Simulation summary

ωB97X-D3(BJ) run on gaseous PbH⁺, singlet, cation of: lead monohydride finished: Pb Hirshfeld charge = 1.08 e, H Hirshfeld charge = -0.08 e
ωB97X-D3(BJ) run on gaseous Pb(OH)2⁺, doublet, cation of: dihydroxolead finished: Pb Hirshfeld charge = 1.04 e, Hirshfeld partial charge of each hydroxide ligand = -0.02 e, unpaired spin population on lead from Hirshfeld analysis = -0.03, spin population of each hydroxido ligand (Hirshfeld) = 0.51
ωB97X-D3(BJ) run on gaseous PbI4⁻, doublet, anion of: lead tetraiodide finished: Pb Hirshfeld charge = 0.23 e, net charge on each I atom from Hirshfeld population analysis = -0.31 e, unpaired spin population on lead from Hirshfeld analysis = 0.12, integrated spin density on each I atom (Hirshfeld partitioning) = 0.22
ωB97X-D3(BJ) run on gaseous PbF3⁻, singlet, anion of: lead trifluoride finished: Pb Hirshfeld charge = 0.34 e, net charge on each F atom from Hirshfeld population analysis = -0.45 e
ωB97X-D3(BJ) run on gaseous PbOF2, name: difluorooxolead finished: Pb Hirshfeld charge = 0.95 e, O Hirshfeld charge = -0.38 e, net charge on each F atom from Hirshfeld population analysis = -0.28 e
ωB97X-D3(BJ) run on gaseous PbBr2⁺, doublet, cation of: lead dibromide finished: Pb Hirshfeld charge = 0.85 e, net charge on each Br atom from Hirshfeld population analysis = 0.07 e, unpaired spin population on lead from Hirshfeld analysis = -0.01, integrated spin density on each Br atom (Hirshfeld partitioning) = 0.50